Computed values

- beta-InSe [P63/mmc], Al substituting for Se, 1 in 16: DFT-LDA (remark: doubtful: it includes the strain energy of another functional's geometry) substitutional energy 3.10 eV
- Ba2ZnSn(010) slab [P21/m, no. 11], film 7.2 angstroms in thickness: r²SCAN surface energy per unit area 0.56 J m-2